DFT results

DFT-PBEsol run on NbP2O6 (space group #61) finished: density = 3.564 g/cm³, mean distance to the nearest neighbour = 1.705 Å, lattice constant a = 4.959 Å, lattice constant b = 5.839 Å, lattice constant c = 16.14 Å, mean distance from the P site to its 7 nearest neighbours = 2.339 Å
DFT (LDA) run on CO2 (space group C2/c) finished: calculated band gap = 6.96 eV
GFN1-xTB (tight binding) run on PbRu3O8 (space group #12), -3% uniaxial deformation along [001] finished: energy relative to the unstrained cell = 3.387 meV/atom, uniaxial stress, positive in tension = -2.423 GPa
WC run on CuAu-ordered InGaSb2 finished: volume = 32.1 Å³/atom
SevenNet-0+D3(BJ) (machine-learned potential) run on KNa4LiSb2 (space group #166) finished: lowest optical phonon at the zone centre (negative if imaginary) = 47.43 cm⁻¹
DFT-r2SCAN run on gallium nitride, (0001) in-plane biaxial strain of +2% finished: static dielectric constant = 10.4 [measured: unstrained GaN (wurtzite, P63mc): static permittivity 8.9 (298 K)]
DFT-PBEsol run on HfZrN2 (space group #156) finished: formation energy = -1.94 eV/atom
Stillinger-Weber (force field) run on Zn2SSe (space group #115), (110) in-plane biaxial strain of -0.75% finished: energy relative to the unstrained cell = 0.947 meV/atom, mean in-plane stress, positive in tension = -0.944 GPa
optB86b-vdW run on bcc cobalt (remark: doubtful: the cell is unstable against strain in DFT) finished: elastic constant C11 = 190.2 GPa, elastic constant C12 = 243.0 GPa, elastic constant C44 = 144.9 GPa
DFT-PBEsol run on Ti3VO8 (space group Cmmm), -2.4% biaxial strain in the (100) plane (remark: doubtful: the average over energy may be far from the value at the Fermi level itself, and can even change the other way) finished: density of states within about 0.4 eV of the Fermi level = 0.289 states/eV per atom, spin polarisation near the Fermi level = 79.43 %
PBE+D3(BJ) run on HfSnS4 (space group #164) finished: calculated band gap = 0.91 eV
PBE+D3(BJ) run on SeS2 (space group C2), +2% biaxial strain in the (010) plane finished: static dielectric constant = 9.8